Computed values

Ba3PdAs (P21/c) by r²SCAN+rVV10 => Pd–Pd nearest-neighbor distance 2.98 Å, Ba–Pd nearest-neighbor distance 3.13 Å, Ba–As nearest-neighbor distance 3.26 Å
CaY5Al3 (P63/mcm) by r²SCAN => V_zz(Ca) -0.17 ×10²¹ V/m², η_Q(Ca) 0.00, magnitude of C_Q(Ca) 0.169 MHz, frequency of the uppermost Ca NQR line 0.036 MHz, V_zz(Al) 0.69 ×10²¹ V/m², η_Q(Al) 0.24
Zr2Rh2Au (P4/mbm) by r²SCAN => avg. Bader charge (Zr) 1.70 e, avg. Bader charge (Rh) -1.28 e, avg. Bader charge (Au) -0.84 e
Ba2GeO4 (P21/c) by r²SCAN + SOC => spin-splitting energy ΔE (VB) 0.00 meV, spin-splitting coefficient α_VB 0.00 eV Å, spin-orbit-induced spin splitting in the conduction band 0.00 meV, spin-splitting strength α in the conduction band 0.00 eV Å
Sc4Ta2Al3C3 (C2/c) by r²SCAN => mean Bader atomic volume of scandium 10.8 Å³, mean Bader atomic volume of tantalum 16.0 Å³, mean Bader atomic volume of aluminum 25.3 Å³, mean Bader atomic volume of carbon 14.6 Å³
AgCl6Ru (R-3) by r²SCAN => Ru–Cl nearest-neighbor distance 2.32 Å, Ag–Cl nearest-neighbor distance 2.67 Å
AsGa2Pd8 (C2/m) by r²SCAN => real dielectric function ε_1(633 nm) -2.7, imaginary part of the dielectric function at 633 nm 19
cubic spinel GeO4Zn2 by r²SCAN + SOC => spin-splitting energy ΔE (VB) 0.00 meV, spin-splitting coefficient α_VB 0.00 eV Å, spin-orbit-induced spin splitting in the conduction band 0.00 meV, spin-splitting strength α in the conduction band 0.00 eV Å